r²SCAN run on KBC3F5 [P21/c] finished: NN C–F separation = 1.34 angstrom, shortest C–C bond length = 1.37 angstrom, NN B–F separation = 1.41 angstrom, NN K–F separation = 2.60 angstrom
r²SCAN run on Hf2AuGa2 [P4/mbm] finished: E_f = -0.6 eV atom⁻¹